Computed values

PBEsol gives F substituting for O (site 4 of 6) in W3MoO12 in P4 (8.33% F) (remark: doubtful) a change in volume per atom of 2.895 %.